Compound & System & Theory & Remark & Binding energy (positive if bound) relative to 2 separate atoms of interstitial H 4.8 Å into the amorphous Hf0.5Zr0.5O2 (Fermi level at the VBM of Si) [eV] & Binding energy (positive if bound) relative to 2 separate atoms of interstitial H 4.8 Å into the amorphous Hf0.5Zr0.5O2 (Fermi level at mid-gap of Si) [eV] \\
\hline
an O vacancy with added 2 H near the interface of Hf0.5Zr0.5O2/SiO2 on Si(001) & 0.1 Å into the amorphous Hf0.5Zr0.5O2 from interface 2, the first interface of SiO2 with Hf0.5Zr0.5O2 & r²SCAN & one site in one model; the defect moves or rebonds away from this site; includes a wider rearrangement of the stack; a lower state of another sort isn't counted; a lower structure may be missing; not checked against measurements & 1.05 & 1.05 \\